Computed values

At the level of a mean-field microkinetic model on r2SCAN+rVV10//rev-vdW-DF2 (worse than guessing on published processes), thermal ALD of ZrAl3 on Al-terminated D023-ZrAl3(110) from ZrF4, then Al(N(CH3)2)3, then H2 (doses: 10 Pa for 2 s then 100 Pa for 10 s then 100 Pa for 10 s, with 5 s purges) (remark: this model missed its lab check; saturation is unsure, as dense layers rebuild the surface; no growth of ZrAl3, with solid ZrC favoured; that may be false, as this functional puts deposition too far uphill) shows a net Al growth per cycle (200 °C) of 0.014 atoms/nm² and a net Zr growth per cycle (200 °C) of 0.014 atoms/nm².

According to r²SCAN, cubic BN (F-43m) doped with C on 6.25% of the N sites (5.3×10²¹ cm⁻³) (periodic array of neutral dopants, at the undoped r2SCAN lattice, no spin-orbit coupling) (remark: not checked against measurements) has a number of free holes per dopant of 1.

At the r2SCAN+rVV10 level, a single W atom adsorbed on clean TaC(100) (remark: this method missed its lab check on metal adatoms) shows an adsorption energy from the free atom (negative if bound) of -4.235 eV.

According to ωB97M-V//ωB97X-D3(BJ), the gas-phase dissociation RuH(hfac)(CO)2⁻ → Ru(hfac)(CO)2 + H⁻ (hfac: hexafluoroacetylacetonato) (remark: not checked against measurements) has a dissociation energy at 0 K of 3.86 eV.

At the r2SCAN+rVV10 level, the reaction O-H* + SiH3(NiPr2) → O-SiH3* + HNiPr2 (first ligand exchange) on 4H-SiC(0001) slab whose top Si atoms each carry one OH (0.98 nm² cell) (remark: not checked against measurements; on the hexagonally stacked one of this polytype's two terraces) shows an adsorption energy before reaction (negative if bound) of -0.52 eV and a reaction energy (from the separated reactants to the separated products) of -0.60 eV.

At the HSE06 on r2SCAN geometries level, an In atom (bonded to 4 O; 3.92 Å from the defect) at an O vacancy with one H 2.7 Å away (charge -1; as H on metal; the missing O was bonded to 1 In, 1 Ga and 1 Zn; the metals nearest to the vacant site are Ga at 1.6 Å, Zn at 1.7 Å, In at 2.3 Å, Zn at 3.2 Å and Zn at 3.7 Å) in amorphous In-Ga-Zn-O (In:Ga:Zn = 5:1:6) (remark: such values missed their lab check, which had only other elements; a learned potential made the glass; it may ionize in a larger cell; metals trap two of the electrons, and in HSE06 such forms are almost never as stable as charge +1; the sign means little, as η is near 1) shows a quadrupole coupling C_Q of ¹¹⁵In of 275 MHz.

At the RPBE//rev-vdW-DF2 level, the Ni(CH2CHCH2)(CH2CHCH)–H bond-breaking step Ni(CH2CHCH2)2* → Ni(CH2CHCH2)(CH2CHCH)* + H* on Ni-terminated δ-Ni2Si(100) (b < a < c) with 4.8 I nm⁻² preadsorbed (1.05 nm² cell) (remark: it binds differently on the clean surface) shows an energy of the transition state less that on the clean surface, both relative to the gas of 2.94 eV.

According to r2SCAN on HSE06 geometries, the Cl_O–Zr_Al center in α-aluminum oxide (charge 0, spin 1, about C1 symmetry, nucleus: Zr with 5 O at 2.11 to 2.31 Å and 1 Cl at 2.35 Å, part of the defect and with the most spin) (remark: not checked against measurements; the ground state is unsure) has a quadrupole coupling eQVzz/h of ⁹¹Zr of 52.1 MHz.

According to r²SCAN, V_O near the amorphous-Al2O3/ZnO(11-20) interface (5.5 Å into the ZnO from interface 1, total charge 0, reaction: the O vacancy + H2 → 2 H on its cations) (remark: one path at one site in one model; not checked against measurements) has a forward barrier of 0.45 eV, a reverse barrier of 1.51 eV and a reaction energy (final less initial state) of -1.07 eV.

According to r2SCAN+rVV10, a 5-atom Sb cluster on TiN(111), with a full layer of F in the places of the next N (lowest flat-lying form) (remark: an idealized termination) has a shortest Sb-Sb distance within the cluster of 2.67 Å, a shortest distance to a surface F atom of 3.58 Å, a net Bader charge on the cluster of -0.13 e, a net Hirshfeld spin moment on the cluster of 0.8 μB and an adhesion energy against the free cluster frozen in this shape (positive if bound) of 0.85 eV.

According to r²SCAN, Cu on La's site in hexagonal La2O3 (P-3m1) (charge 0) has a Bader charge of O (mean over 2 atoms 4.1 Å from the defect's centre) of -1.37 e, a Bader charge of La (one atom 5.8 Å from the defect's centre) of 2.09 e and a Bader charge of La (one atom 5.9 Å from the defect's centre) of 2.09 e.

According to r²SCAN, an O atom (bonded to 4 In; 3.53 Å from the defect) at an O vacancy (charge +2; the missing O was bonded to 3 In; nearest metals In at 2.5 Å, In at 2.6 Å, In at 2.6 Å, In at 3.4 Å and In at 3.4 Å) in amorphous In-Zn mixed oxide with a molar In-to-Zn ratio of 5:1 (remark: such values missed their lab check; a learned potential made the glass; the sign means little, as η is near 1) has a quadrupole coupling C_Q of ¹⁷O of 2.56 MHz and a field-gradient asymmetry η of 0.94.

At the ωB97M-V//r2SCAN+rVV10 level, the reaction Cl* → Cl(g) (desorption of a radical) at a surface C atom on otherwise H-covered diamond(110) (a neighbouring C bears H, 1.07 nm² cell) (remark: not checked against measurements) shows a desorption energy of 3.34 eV.

According to r2SCAN+rVV10, a Cl atom (bonded to Hf; Cl-Hf 2.31 Å; one of 2 alike) of intact adsorbed HfCl4 on clean, symmetrically dimerized (2×1) diamond(100) surface (coverage 0.99 per nm²) (remark: a lower magnetic state wasn't used) has a height above the adsorbate-free surface's top heavy atom of 2.6 Å.

According to rev-vdW-DF2, the reaction Ir(MeCp)(cod)* → Ir(cyclo[C(CH2)CHCHCHCH])(cod)* + H* on Ir(111) precovered with 5.6 NH per nm² (1.61 nm² cell, cod: 1,5-cyclooctadiene) (remark: this method missed its lab check on clean surfaces' barriers; the layer has a lower arrangement that the search missed; the barrier may be too high, as the path starts above the reactants' lowest state; the search may have missed a lower arrangement of the layer; any barrier to entering the layer is left out) has an energy of the transition state relative to the gas-phase reactant of 0.18 eV.

According to HSE, a P_Si center in ZrSiO4 (zirconium orthosilicate) (I41/amd, #141) (net spin 1 μB at charge 0 and 0 μB at charge -1, in a metastable form at charge 0) (remark: one charge is never the lowest (negative U); it has rearranged away from the named sites; one vibration describes it poorly; such values missed their lab check) has a Huang Rhys factor (charge 0, from the geometry of charge -1) of 38, an effective phonon energy (charge 0, along the 0/-1 configuration coordinate) of 73 meV, a Huang Rhys factor (charge -1, from the geometry of charge 0) of 38, an effective phonon energy (charge -1, along the 0/-1 configuration coordinate) of 54 meV and an emission width at 0 K (hole capture at charge -1) of 0.55 eV.

At the rev-vdW-DF2 level, NiCp(NO) adsorbed on Si-terminated NiSi2(111) precovered with 15.6 Si per nm² (1.15 nm² cell) (remark: the surface itself rearranges) shows a shortest bond from adsorbate Ni to surface Si of 2.19 Å, a shortest bond from adsorbate N to surface Si of 1.75 Å, a shortest bond from adsorbate O to surface Si of 1.70 Å, a longest Ni-C bond length within the adsorbate of 2.18 Å, a longest C-C bond length within the adsorbate of 1.45 Å and a Ni-N bond length within the adsorbate of 1.86 Å.

According to rev-vdW-DF2, the reaction 5 Al(CH3CH(CH2)CH3)3(g) + Ni(Me-amd)2(g) → NiAl3(s) + 2 Al(CH3CH(CH2)CH3)2(Me-amd)(g) + 11 CH3C(CH2)CH3(g) + 11/2 H2(g) (Me-amd: N,N'-dimethylacetamidinate) (remark: this method missed its lab check, putting depositions too far uphill) has an electronic reaction energy of 1.99 eV, a reaction free energy with each gas at 1 bar (200 °C) of -8.08 eV, a reaction free energy with each gas at 1 bar (300 °C) of -9.87 eV and a reaction free energy with each gas at 1 bar (400 °C) of -11.66 eV.

At the LDA on PBEsol geometries level, randomly placed Mo atoms on Al sites in Al (Fm-3m) (2.9 per 100 lattice sites) shows a density of states at the Fermi level of 0.40 states/(eV atom).

According to HSE06 on r2SCAN+rVV10 geometries, polar orthorhombic (Pca21) ZrO2 with Ba on 6.25% of the cation sites and compensating vacancies on 3.12% of the O sites ((001) film at -2% biaxial strain, one quasi-random Zr30Ba2O62 cell, lowest unconstrained path found for polarization reversal in 32 formula units) has a computed band gap (at the transition state) of 5.15 eV.

According to harmonic transition-state theory on rev-vdW-DF2, the HCOOH* → HCO* + OH* elementary step on ruthenium (0001) with 0.6 p-cymene molecules per square nanometre (1.59 nm² cell, cymene: p-cymene) (remark: this method missed its lab check on clean surfaces' barriers) has a log10 of the forward rate constant in s⁻¹ (200 °C) of 9.5, a log10 of the forward rate constant in s⁻¹ (300 °C) of 10.0 and a log10 of the forward rate constant in s⁻¹ (400 °C) of 10.3.

At the PBE0-D3(BJ)/SMD//B3LYP-D4 level, the aqueous oxidation of the Si-H bond of Si(OH)-H on an edge of a ten-atom cage cut from silicon and capped with H, as on a (100) face (a cluster model of silicon) by peracetic acid with HF (3 further explicit waters, etchant at 1 mol/L, its parts already together, an alternative to the lowest path found, one-step oxidation) (remark: this method missed its lab check) shows a Gibbs energy barrier at 25 °C (largest rise from the reactants or any minimum reached first) of 88.0 kJ/mol.

According to r²SCAN, the molecular O2 interstitial defect in amorphous GaZnO (Ga/Zn = 1/2) (at a site beside a void where it rests at charge 0 as a triplet O2 molecule, with O bonded to no metal, and O bonded to Zn at 2.49 Å) (remark: a learned potential made the glass; not checked against measurements, and a related check on crystals missed; one site in one model) has a transition level below conduction band (0/-2) of 0.44 eV, a transition level below conduction band (0/-1) of 0.48 eV and a transition level below conduction band (-1/-2) of 0.39 eV.

At the r2SCAN+rVV10 on rescaled rev-vdW-DF2 geometries level, inward diffusion of H at the Ni/Si-terminated NiSi(010) surface (axes b < a < c, the most weakly bound atom of an adsorbed layer of 10.4 H atoms/nm² (6 per cell), with the others left on the surface, from its most stable site up to 2.15 Å deep to that 2.15 to 4.3 Å deep) (remark: not checked against measurements; not the effective barrier, as the route passes a lower minimum that would trap the atom) shows an energy of the saddle point relative to the starting site (without zero-point energy) of 0.31 eV.

At the r2SCAN + T-matrix level, an Al_In center in ZnInGaO4 (indium gallium zinc oxide) (R3m, #160) (ordered model, neutral) (remark: not checked against measurements; the real, disordered material conducts heat much less well) shows a lowest resonant phonon-scattering frequency (sharp or broad, from the scattering phase shifts) of 4.1 THz.

According to r2SCAN+rVV10, W(CO)6 on an otherwise clean Ni(111) surface (coverage 1.20 per nm², intact) (remark: this method missed its lab check; at best metastable, as a reacted form is lower in r2SCAN+rVV10) has an adsorption energy (negative if bound) of -2.77 eV.

At the HSE level, an In atom (bonded to 4 O at 2.06 to 2.35 Å and 1 C at 2.17 Å; bonded to the added C; 0.8 Å into the amorphous In3GaZn2O8 from the interface) at C on O's site with added H (charge +5; 0.7 Å into the amorphous In3GaZn2O8 from the interface) in a stack of amorphous Al2O3 on amorphous In3GaZn2O8 (remark: one small model of the interface; includes a wider rearrangement of the stack; an unsure alignment; atoms move off their sites) shows an intrinsic-atomic-orbital (IAO) charge of In (ground state) of 1.15 e.

At the rev-vdW-DF2//r2SCAN+rVV10 level, the reaction CH2CH(CH3)2* → H* + CH2C(CH3)2(g) (β-hydride elimination; the group's β H atom goes to a surface Ge atom that is two bonds from its site) at the two atoms of one dimer (Ge-CH2CH(CH3)2 and Ge-H) on otherwise clean Si(001)-2×1, with its top layer of Ge (2.36 nm² cell) (remark: not checked against measurements; a state with two lone dangling bonds may have a lower, spin-polarized form) shows a reaction energy (to the separated products) of 1.87 eV, a reaction energy (to the adsorbed products, before desorption) of 0.81 eV and a desorption energy of the gaseous product of 1.06 eV.

According to LAK on r2SCAN geometries, a Ga atom (bonded to 5 O at 1.92 to 2.13 Å) in amorphous In-Ga mixed oxide with a molar In-to-Ga ratio of 2:1 (defect-free, quenched sample 7) (remark: such values missed their lab check; a learned potential made the glass) has a quadrupole coupling C_Q of ⁷¹Ga of 22.1 MHz.

At the LAK on r2SCAN geometries level, a Ga atom (bonded to 5 O at 1.88 to 2.18 Å) in amorphous Ga-Zn mixed oxide with a molar Ga-to-Zn ratio of 1:1 (defect-free, quenched sample 3) (remark: such values missed their lab check; a learned potential made the glass) shows a quadrupole coupling C_Q of ⁷¹Ga of 31.2 MHz.

According to optB88-vdW//rev-vdW-DF2, the reaction Ni(iPr-dad)2* → Ni(iPr-dad)* + iPr-dad* on Al/Ni-terminated NiAl(110) precovered with 7.3 CH3 per nm² (1.64 nm² cell, iPr-dad: 1,4-diisopropyl-1,4-diazabutadiene) (remark: the same calculation in rev-vdW-DF2 missed its lab check on clean surfaces' barriers; the clean surface's value is doubtful) has an energy of the transition state less that on the clean surface, both relative to the gas of 1.64 eV.

At the HSE06 on r2SCAN geometries level, an O atom (bonded to 3 Ga; 3.26 Å from the defect) at an O vacancy (charge +2; the missing O was bonded to 2 Ga and 1 Zn; nearest metals Ga at 1.8 Å, Zn at 2.4 Å, Ga at 2.5 Å, Ga at 3.2 Å and Ga at 3.5 Å) in amorphous Ga-Zn oxide (Ga:Zn = 5:1) (remark: such values missed their lab check; a learned potential made the glass) shows a quadrupole coupling C_Q of ¹⁷O of 5.49 MHz.